Computed values

rev-vdW-DF2 gives Mo(CH3)Cl* dissociation into MoCl* and CH3* on Mo(110) a Mo-C distance in the transition state (breaking bond) of 3.29 Å, a magnitude of the transition state's imaginary frequency (rigid slab) of 65 cm-1, a net Bader charge on the adsorbate in the transition state of -1.01 e and a zero-point correction to the forward barrier of -0.03 eV.